Pd5Cd (space group C2/m) / r²SCAN / mass density: 11.47 g/cm^3 / formation energy with respect to competing phases: 18 meV/atom / cohesive energy (E_coh): 3.78 eV/atom / electronic density of states at the Fermi level N(EF): 1.00 per eV per atom
Sr3La2Co4FeO15 (space group R3m) / r²SCAN / mass density: 6.43 g/cm^3 / formation energy with respect to competing phases: 40 meV/atom / cohesive energy (E_coh): 5.44 eV/atom / electronic density of states at the Fermi level N(EF): 0.07 per eV per atom
TiFe14Co26Ni4Cu2Ga16Ge (space group Pm) / r²SCAN / mass density: 8.69 g/cm^3 / formation energy with respect to competing phases: 46 meV/atom / cohesive energy (E_coh): 4.44 eV/atom / electronic density of states at the Fermi level N(EF): 0.32 per eV per atom
Co2AlSi3 (space group No. 224) / r²SCAN / mass density: 4.88 g/cm^3 / formation energy with respect to competing phases: 41 meV/atom / cohesive energy (E_coh): 4.88 eV/atom / electronic density of states at the Fermi level N(EF): 0.38 per eV per atom